Computed values

With a mean-field microkinetic model on r²SCAN+rVV10//rev-vdW-DF2 (worse than guessing on published processes), we obtain for thermally driven ALD of Al₃Ti on (110)-oriented, Al-terminated Al₃Ti with the pulse sequence TiBr₄ → AlH₃(N(CH₃)₃) (doses: 10 Pa for 2 s then 100 Pa for 10 s, with 5 s purges) (remark: this model missed its lab check; some by-products' volatility is assumed; saturation is unsure, as dense layers rebuild the surface; the cycles deposit an excess of the co-reactant's metal; the amount may depend on the film's assumed reach; the co-reactant alone keeps depositing its own metal) a net Al growth per cycle at 400 °C of 370 atoms/nm².